Task: estimate the PBE0-D3(BJ)//ωB97X-D3(BJ) result for gaseous Mo(MeCp) (name: (methylcyclopentadienyl)molybdenum).
Answer: electronic energy of the doublet relative to the sextet 0.31 eV and electronic energy of the quartet relative to the sextet 0.19 eV

Q: What does PBE0-D3(BJ)//ωB97X-D3(BJ) give for gaseous OsI2⁺ (sextet, cation of: osmium diiodide) (remark: the doublet is spin-contaminated, so the true gap may differ much)?
A: The electronic energy of the doublet relative to the sextet is 0.73 eV.